DFT results

With DFT (LDA), we obtain for rhombohedral ScAlPAs (R3m) a computed minimum direct energy gap of 1.409 eV.
With DFT-PBEsol, we obtain for trigonal KIrTe2 (P-3m1) a computed minimum direct energy gap of 1.016 eV.
Calculations on Cs2SnHgBr6 (R-3) (+2.4% biaxial strain in the (0001) plane) with hybrid DFT (HSE06) yield a computed minimum direct energy gap of 1.771 eV, a ΔE vs. the undeformed cell of 4.186 meV per atom and an average in-plane stress (σ_xx + σ_yy)/2 (tensile > 0) of 0.744 GPa.
Calculations on NaRhSSe (R3m) with MS2 yield a computed minimum direct energy gap of 1.346 eV.
With hybrid DFT (HSE06), we obtain for RbAgBr2 (R-3m) a computed minimum direct energy gap of 3.660 eV.
Calculations on anti-Ruddlesden-Popper Ca4Sb2O (I4/mmm) with hybrid DFT (HSE06) yield a computed minimum direct energy gap of 1.895 eV.
With hybrid DFT (HSE06), we obtain for orthorhombic K2AuAs (Cmcm) a computed minimum direct energy gap of 1.577 eV, a hole effective mass (harmonic mean over directions) of 1.299 m_0, a G_H of 10.17 GPa, a Hill Young's modulus E_H of 26.35 GPa, a Poisson's ratio ν_H in the Hill approximation of 0.295 and a longitudinal wave velocity of the polycrystalline aggregate of 2.693 km s⁻¹.
With HSE06+D3, we obtain for hexagonal GaAlSe2 (P-6m2) a computed minimum direct energy gap of 2.382 eV.
Calculations on tetragonal AgTlI2 (I4/mcm) (P = 2 GPa) with DFT (LDA) yield a computed minimum direct energy gap of 1.192 eV.
Calculations on orthorhombic Ba2TiZrO6 (Amm2) with DFT (r2SCAN) yield a computed minimum direct energy gap of 3.504 eV.
Calculations on tetragonal LaSeO (I4/mmm) with hybrid DFT (HSE06) yield a computed minimum direct energy gap of 2.160 eV.
Calculations on tetragonal Al3PAs2 (I-4m2) with hybrid DFT (HSE06) yield a computed minimum direct energy gap of 2.538 eV and a hole effective mass (harmonic mean over directions) of 0.284 m_0.